DFT results

crystal  space group  theory  enthalpy of formation [eV per atom]
MgAu5Sn  P4/mmm  r2SCAN  -0.22